Simulation summary

Bi3SbO7 in P-1, triclinic, hole carriers by HSE06 with spin–orbit coupling -> 600 K Seebeck coefficient when doped to 1e+18 carriers per cubic centimeter 747 μV/K, 600 K Seebeck coefficient when doped to 1e+19 carriers per cubic centimeter 549 μV/K, 600 K Seebeck coefficient when doped to 1e+20 carriers per cubic centimeter 350 μV/K, 600 K Seebeck coefficient when doped to 1e+21 carriers per cubic centimeter 151 μV/K
MoTe2 in P-6m2, electrons by r2SCAN with spin–orbit coupling (remark: The undoped crystal's own electrons and holes change the coefficient by 10 μV/K or more up to 10¹⁸ per cm³ at 900 K, and the second set's often at heavier doping and lower temperature too. Those values hang on the gap, and on giving electrons and holes the same relaxation time. r2SCAN usually makes a gap too narrow. HSE06 gives these bands a gap of 1.25 eV) -> 600 K Seebeck coefficient when doped to 1e+18 carriers per cubic centimeter -734 μV/K, 600 K Seebeck coefficient when doped to 1e+19 carriers per cubic centimeter -536 μV/K, 600 K Seebeck coefficient when doped to 1e+20 carriers per cubic centimeter -339 μV/K, 600 K Seebeck coefficient when doped to 1e+21 carriers per cubic centimeter -153 μV/K
Ge2S3 in Pnma, holes by r2SCAN with spin–orbit coupling (remark: The undoped crystal's own electrons and holes change the coefficient by 10 μV/K or more up to 10¹⁹ per cm³ at 600 K and up to 10¹⁹ at 900 K, and the second set's often at heavier doping and lower temperature too. Those values, of which some even have their sign reversed, hang on the gap, and on giving electrons and holes the same relaxation time. r2SCAN usually makes a gap too narrow. HSE06 gives these bands a gap of 0.99 eV) -> 600 K Seebeck coefficient when doped to 1e+18 carriers per cubic centimeter 216 μV/K, 600 K Seebeck coefficient when doped to 1e+19 carriers per cubic centimeter 398 μV/K, 600 K Seebeck coefficient when doped to 1e+20 carriers per cubic centimeter 218 μV/K, 600 K Seebeck coefficient when doped to 1e+21 carriers per cubic centimeter 67 μV/K
Ba2Bi2O5 in P4/mmm, tetragonal, n-type carriers by r2SCAN with spin–orbit coupling (remark: The undoped crystal's own electrons and holes change the coefficient by 10 μV/K or more up to 10²⁰ per cm³ at 300 K, up to 10²⁰ at 600 K and up to 10²¹ at 900 K, and the second set's often at heavier doping and lower temperature too. Those values hang on the overlap, and on giving electrons and holes the same relaxation time. r2SCAN can close a real gap. HSE06 gives these bands no gap) -> 600 K Seebeck coefficient when doped to 1e+18 carriers per cubic centimeter -26 μV/K, 600 K Seebeck coefficient when doped to 1e+19 carriers per cubic centimeter -26 μV/K, 600 K Seebeck coefficient when doped to 1e+20 carriers per cubic centimeter -29 μV/K, 600 K Seebeck coefficient when doped to 1e+21 carriers per cubic centimeter -34 μV/K
PbSe2 in I4/mcm, tetragonal, hole carriers by HSE06 with spin–orbit coupling -> 600 K Seebeck coefficient when doped to 1e+18 carriers per cubic centimeter -47 μV/K, 600 K Seebeck coefficient when doped to 1e+19 carriers per cubic centimeter -12 μV/K, 600 K Seebeck coefficient when doped to 1e+20 carriers per cubic centimeter 123 μV/K, 600 K Seebeck coefficient when doped to 1e+21 carriers per cubic centimeter 52 μV/K
Ba3Lu4O9 in R32, electrons by r2SCAN with spin–orbit coupling -> 600 K Seebeck coefficient when doped to 1e+18 carriers per cubic centimeter -737 μV/K, 600 K Seebeck coefficient when doped to 1e+19 carriers per cubic centimeter -539 μV/K, 600 K Seebeck coefficient when doped to 1e+20 carriers per cubic centimeter -343 μV/K, 600 K Seebeck coefficient when doped to 1e+21 carriers per cubic centimeter -154 μV/K
PbSb2O6-type CaSb2O6, hole carriers by r2SCAN with spin–orbit coupling -> 600 K Seebeck coefficient when doped to 1e+18 carriers per cubic centimeter 853 μV/K, 600 K Seebeck coefficient when doped to 1e+19 carriers per cubic centimeter 655 μV/K, 600 K Seebeck coefficient when doped to 1e+20 carriers per cubic centimeter 457 μV/K, 600 K Seebeck coefficient when doped to 1e+21 carriers per cubic centimeter 263 μV/K
AsPO5 in C2/c, monoclinic, hole carriers by HSE06 with spin–orbit coupling -> 600 K Seebeck coefficient when doped to 1e+18 carriers per cubic centimeter 805 μV/K, 600 K Seebeck coefficient when doped to 1e+19 carriers per cubic centimeter 607 μV/K, 600 K Seebeck coefficient when doped to 1e+20 carriers per cubic centimeter 410 μV/K, 600 K Seebeck coefficient when doped to 1e+21 carriers per cubic centimeter 223 μV/K
BaPd(SO4)2 in C2/m, electrons by HSE06 with spin–orbit coupling -> 600 K Seebeck coefficient when doped to 1e+18 carriers per cubic centimeter -763 μV/K, 600 K Seebeck coefficient when doped to 1e+19 carriers per cubic centimeter -564 μV/K, 600 K Seebeck coefficient when doped to 1e+20 carriers per cubic centimeter -365 μV/K, 600 K Seebeck coefficient when doped to 1e+21 carriers per cubic centimeter -158 μV/K
SrRh2Ge2 in I4/mmm, electrons by r2SCAN with spin–orbit coupling (remark: The undoped crystal's own electrons and holes change the coefficient by 10 μV/K or more up to 10²¹ per cm³ at 300 K, up to 10²¹ at 600 K and up to 10²¹ at 900 K, and the second set's often at heavier doping and lower temperature too. Those values hang on the overlap, and on giving electrons and holes the same relaxation time) -> 600 K Seebeck coefficient when doped to 1e+18 carriers per cubic centimeter -2 μV/K, 600 K Seebeck coefficient when doped to 1e+19 carriers per cubic centimeter -2 μV/K, 600 K Seebeck coefficient when doped to 1e+20 carriers per cubic centimeter -2 μV/K, 600 K Seebeck coefficient when doped to 1e+21 carriers per cubic centimeter -1 μV/K
SnGeS3 in P21/c, holes by HSE06 with spin–orbit coupling -> 600 K Seebeck coefficient when doped to 1e+18 carriers per cubic centimeter 555 μV/K, 600 K Seebeck coefficient when doped to 1e+19 carriers per cubic centimeter 359 μV/K, 600 K Seebeck coefficient when doped to 1e+20 carriers per cubic centimeter 176 μV/K, 600 K Seebeck coefficient when doped to 1e+21 carriers per cubic centimeter 73 μV/K
In3AsS3 in Cm, monoclinic, hole carriers by r2SCAN with spin–orbit coupling (remark: The undoped crystal's own electrons and holes change the coefficient by 10 μV/K or more up to 10¹⁹ per cm³ at 900 K, and the second set's often at heavier doping and lower temperature too. Those values hang on the gap, and on giving electrons and holes the same relaxation time. r2SCAN usually makes a gap too narrow. HSE06 gives these bands a gap of 1.25 eV) -> 600 K Seebeck coefficient when doped to 1e+18 carriers per cubic centimeter 649 μV/K, 600 K Seebeck coefficient when doped to 1e+19 carriers per cubic centimeter 454 μV/K, 600 K Seebeck coefficient when doped to 1e+20 carriers per cubic centimeter 256 μV/K, 600 K Seebeck coefficient when doped to 1e+21 carriers per cubic centimeter 63 μV/K
SrCaZnN2 in I4mm, tetragonal, n-type carriers by HSE06 with spin–orbit coupling -> 600 K Seebeck coefficient when doped to 1e+18 carriers per cubic centimeter -636 μV/K, 600 K Seebeck coefficient when doped to 1e+19 carriers per cubic centimeter -442 μV/K, 600 K Seebeck coefficient when doped to 1e+20 carriers per cubic centimeter -277 μV/K, 600 K Seebeck coefficient when doped to 1e+21 carriers per cubic centimeter -151 μV/K
Zr3GeO8 in I-42m, holes by HSE06 with spin–orbit coupling -> 600 K Seebeck coefficient when doped to 1e+18 carriers per cubic centimeter 805 μV/K, 600 K Seebeck coefficient when doped to 1e+19 carriers per cubic centimeter 607 μV/K, 600 K Seebeck coefficient when doped to 1e+20 carriers per cubic centimeter 410 μV/K, 600 K Seebeck coefficient when doped to 1e+21 carriers per cubic centimeter 224 μV/K
Ba2PtHfO6 in Fm-3m, electrons by r2SCAN with spin–orbit coupling -> 600 K Seebeck coefficient when doped to 1e+18 carriers per cubic centimeter -722 μV/K, 600 K Seebeck coefficient when doped to 1e+19 carriers per cubic centimeter -523 μV/K, 600 K Seebeck coefficient when doped to 1e+20 carriers per cubic centimeter -326 μV/K, 600 K Seebeck coefficient when doped to 1e+21 carriers per cubic centimeter -143 μV/K
CaCd2P2 in P-3m1, trigonal, hole carriers by HSE06 with spin–orbit coupling -> 600 K Seebeck coefficient when doped to 1e+18 carriers per cubic centimeter 604 μV/K, 600 K Seebeck coefficient when doped to 1e+19 carriers per cubic centimeter 407 μV/K, 600 K Seebeck coefficient when doped to 1e+20 carriers per cubic centimeter 218 μV/K, 600 K Seebeck coefficient when doped to 1e+21 carriers per cubic centimeter 70 μV/K
defect chalcopyrite HgGa2Se4 in I-4, holes by r2SCAN with spin–orbit coupling -> 600 K Seebeck coefficient when doped to 1e+18 carriers per cubic centimeter 618 μV/K, 600 K Seebeck coefficient when doped to 1e+19 carriers per cubic centimeter 424 μV/K, 600 K Seebeck coefficient when doped to 1e+20 carriers per cubic centimeter 252 μV/K, 600 K Seebeck coefficient when doped to 1e+21 carriers per cubic centimeter 120 μV/K
CaZnO2 in Pnma, electrons by HSE06 with spin–orbit coupling -> 600 K Seebeck coefficient when doped to 1e+18 carriers per cubic centimeter -454 μV/K, 600 K Seebeck coefficient when doped to 1e+19 carriers per cubic centimeter -260 μV/K, 600 K Seebeck coefficient when doped to 1e+20 carriers per cubic centimeter -98 μV/K
CdIn2SiAs4 in I-42m, tetragonal, hole carriers by HSE06 with spin–orbit coupling -> 600 K Seebeck coefficient when doped to 1e+18 carriers per cubic centimeter 583 μV/K, 600 K Seebeck coefficient when doped to 1e+19 carriers per cubic centimeter 387 μV/K, 600 K Seebeck coefficient when doped to 1e+20 carriers per cubic centimeter 209 μV/K, 600 K Seebeck coefficient when doped to 1e+21 carriers per cubic centimeter 86 μV/K
ZnInAlSe4 in I-4, tetragonal, hole carriers by HSE06 with spin–orbit coupling -> 600 K Seebeck coefficient when doped to 1e+18 carriers per cubic centimeter 648 μV/K, 600 K Seebeck coefficient when doped to 1e+19 carriers per cubic centimeter 452 μV/K, 600 K Seebeck coefficient when doped to 1e+20 carriers per cubic centimeter 274 μV/K, 600 K Seebeck coefficient when doped to 1e+21 carriers per cubic centimeter 132 μV/K
Sr2CuInO3S in P4/nmm, holes by HSE06 with spin–orbit coupling -> 600 K Seebeck coefficient when doped to 1e+18 carriers per cubic centimeter 662 μV/K, 600 K Seebeck coefficient when doped to 1e+19 carriers per cubic centimeter 464 μV/K, 600 K Seebeck coefficient when doped to 1e+20 carriers per cubic centimeter 266 μV/K, 600 K Seebeck coefficient when doped to 1e+21 carriers per cubic centimeter 77 μV/K
AlRhO3 in P6_3/mmc, hexagonal, n-type carriers by r2SCAN with spin–orbit coupling -> 600 K Seebeck coefficient when doped to 1e+18 carriers per cubic centimeter -781 μV/K, 600 K Seebeck coefficient when doped to 1e+19 carriers per cubic centimeter -583 μV/K, 600 K Seebeck coefficient when doped to 1e+20 carriers per cubic centimeter -385 μV/K, 600 K Seebeck coefficient when doped to 1e+21 carriers per cubic centimeter -196 μV/K
SnO2 in Pbcn, orthorhombic, n-type carriers by r2SCAN with spin–orbit coupling -> 600 K Seebeck coefficient when doped to 1e+18 carriers per cubic centimeter -389 μV/K, 600 K Seebeck coefficient when doped to 1e+19 carriers per cubic centimeter -200 μV/K, 600 K Seebeck coefficient when doped to 1e+20 carriers per cubic centimeter -65 μV/K
In2GeS4 in Pnma, orthorhombic, hole carriers by r2SCAN with spin–orbit coupling (remark: The undoped crystal's own electrons and holes change the coefficient by 10 μV/K or more up to 10¹⁸ per cm³ at 900 K, and the second set's often at heavier doping and lower temperature too. Those values hang on the gap, and on giving electrons and holes the same relaxation time. r2SCAN usually makes a gap too narrow. HSE06 gives these bands a gap of 1.30 eV) -> 600 K Seebeck coefficient when doped to 1e+18 carriers per cubic centimeter 606 μV/K, 600 K Seebeck coefficient when doped to 1e+19 carriers per cubic centimeter 410 μV/K, 600 K Seebeck coefficient when doped to 1e+20 carriers per cubic centimeter 223 μV/K, 600 K Seebeck coefficient when doped to 1e+21 carriers per cubic centimeter 53 μV/K